Task: estimate the r²SCAN result for interfacial O in the Ru(0001)/bcc-Ta(110) coincidence-lattice supercell (energetically preferred interstitial position, 0.76 nm² per solute atom, surface-cell ratio 6:5, rotation angle 19.5°, 0.2% and -1.8% strain applied to Ta) (remark: not checked against measurements; an idealized interface, with no sites tried inside the Ta).
Answer: segregation energy relative to an interstitial site in bulk Ru (negative = favorable segregation) -4.77 eV

Q: What does r²SCAN give for C at the Σ13 (31-40)[0001] STGB in hcp Ru (solute on the Ru site 0.8 Å away from the interface plane, boundary area of 0.83 nm² per solute atom) (remark: this method missed its lab check; the solute relaxes over 1 Å off that site)?
A: The segregation energy relative to an interstitial site in bulk Ru (negative = favorable segregation) is 0.38 eV.

Task: estimate the r²SCAN result for H at the coincidence boundary between Ru (0001) and trigonal α-quartz SiO2 (0001) terminated by O (lowest-energy interstitial position, area per solute 0.82 nm², commensurate at 13:4 surface cells, twist angle of 13.9°, in-plane strains of -0.9% and -0.9% in SiO2) (remark: not checked against measurements; an idealized interface, with no sites tried inside the SiO2).
Answer: segregation energy relative to an interstitial site in bulk Ru (negative = favorable segregation) -0.67 eV

Q: What does GGA-PBEsol give for N at the coincidence interface of Ru(0001) with N-terminated WC-type TaN(0001) (one solute atom per 1.01 nm², matched at 16:13 surface cells, rotated by 13.9°, TaN strained by 2.2% and 2.2%) (remark: not checked against measurements; an idealized interface, with no sites tried inside the TaN)?
A: The solute binding energy at the most stable site relative to an interstitial site in bulk Ru, negative if bound is -0.58 eV.

Task: estimate the GGA-PBEsol result for N at the Ru(0001)/TiN(001) coincidence interface (area per solute 1.01 nm², supercell with 16:11 surface cells, rotation angle 4.3°, in-plane strains in TiN of 3.1% and -0.2%) (remark: not checked against measurements; an idealized interface, with no sites tried inside the TiN).
Answer: solute binding energy at the most stable site relative to an interstitial site in bulk Ru, negative if bound -1.00 eV